DFT results

At the DFT (PBEsol) level, LaPdZn (Pnma, orthorhombic) (-1% [001] uniaxial strain) shows a density of states within about 0.4 eV of the Fermi level of 0.659 states/eV per atom, an energy relative to the unstrained cell of 0.383 meV/atom and a uniaxial stress, positive in tension of -0.373 GPa.
At the HSE06 hybrid DFT level, CoPd4In3 (P2/m) (+0.8% biaxial strain in the (001) plane) shows a density of states within about 0.4 eV of the Fermi level of 0.267 states/eV per atom and a largest spin moment on one atom of 1.988 μB.